Computed values

Q: What does DFT-r2SCAN give for NbFeNi (space group Imma)?
A: The niobium 4d density of states at the Fermi energy per eV per niobium atom is 1.57, the iron 3d density of states at the Fermi energy per eV per iron atom is 0.84 and the nickel 3d density of states at the Fermi energy per eV per nickel atom is 1.07.

Task: estimate the DFT-r2SCAN result for Sc2Ni4Zn3 (space group Cmce).
Answer: worst-axis resistivity scaling figure of merit ρ0 × λ 30.5 ×10⁻¹⁶ Ω m²

Q: What does DFT-r2SCAN give for Sc3Pd4In2 (space group P-3m1)?
A: The absorption cross section per particle volume (C_abs/V) for a small sphere immersed in water, 400 to 700 nm is 20 μm²/μm³ and the absorption cross section per particle volume (C_abs/V) for a small sphere immersed in water, 700 to 1350 nm is 6.4 μm²/μm³.

Task: estimate the DFT-r2SCAN result for ScCrPd6 (space group P4/mmm).
Answer: scandium 3d density of states at the Fermi energy per eV per scandium atom 0.32, chromium 3d density of states at the Fermi energy per eV per chromium atom 1.60 and palladium 4d density of states at the Fermi energy per eV per palladium atom 0.71

Task: estimate the r2SCAN+U result for CaVO3 (space group P-1).
Answer: hydrostatic pressure coefficient of the energy gap -21.3 meV/GPa, calculated derivative of the band gap with respect to ln V 2.85 eV, calculated aV (lowest direct gap) 2.79 eV, volume dependence of the magnetic moment, ∂ln m/∂ln V 0.32 and B 134 GPa

Q: What does r2SCAN+rVV10 give for MgSnSb (space group Cm)?
A: The plasma energy ħω_p is 0.62 eV, the root mean square (RMS) electron velocity on the Fermi surface is 3.79 ×10⁵ m/s, the product of resistivity and mean free path is 516 ×10⁻¹⁶ Ω m², the minimum plasma frequency is 0.36 eV, the largest principal plasma frequency is 0.80 eV and the resistivity × MFP along the best axis is 309 ×10⁻¹⁶ Ω m².

Task: estimate the r2SCAN+rVV10 result for Rb3Dy3US8 (space group R-3m).
Answer: magnitude of the U spin magnetic moment with spin-orbit coupling, excluding 4f moments 1.72 Bohr magnetons

Task: estimate the DFT-r2SCAN result for V4AuC3 (space group P63/mmc).
Answer: atomic volume 10.6 Å3/atom

Q: What does DFT-r2SCAN give for Mg2Pd2Zn3 (space group C2/m)?
A: The real permittivity ε′ at 633 nm is -6.4 and the ε2 at 633 nm is 16.

Task: estimate the DFT-r2SCAN result for thorutite (thorium titanate).
Answer: electron effective mass along [010] 1.4 m_e, electron effective mass at 19° from the normal to the bc plane 1.8 m_e and electron effective mass at 19° from the c axis 40 m_e

Q: What does r2SCAN+rVV10 give for KTlSr2Cl6 (space group R3)?
A: The 3p orbital population per K atom (occupied states) is 6.0, the occupied K 3p band center relative to the valence band maximum is -11.60 eV, the 6s orbital population per Tl atom (occupied states) is 2.0, the occupied Tl 6s band center relative to the valence band maximum is -2.71 eV, the 6p orbital population per Tl atom (occupied states) is 0.7 and the 3p orbital population per Cl atom (occupied states) is 5.8.

Q: What does DFT-r2SCAN give for Y2Ni5C3 (space group P4/mbm)?
A: The DOS at the Fermi level is 0.30 per eV per atom.

Task: estimate the DFT-r2SCAN result for Li17Ag3Sn6 (space group P31m).
Answer: calculated SOC-corrected band gap 0.00 eV

Q: What does DFT-r2SCAN give for Sr2TiRh4As3 (space group P-4m2)?
A: The atomic volume is 18.6 Å3/atom.

Task: estimate the DFT-r2SCAN result for CaScZn4 (space group Pmmm) (remark: metallic, and in good metals electrons carry most of the heat).
Answer: ratio of bulk modulus to shear modulus 1.57, speed of longitudinal sound waves 4.79 km s⁻¹, shear sound velocity 2.81 km s⁻¹, Debye velocity 3.12 km s⁻¹, TD 349 K and lower limit of lattice thermal conductivity 0.82 W/m-K

Q: What does r2SCAN+rVV10 give for Y7RuI12 (space group R-3)?
A: The local magnetic moment on Ru is -0.10 Bohr magnetons.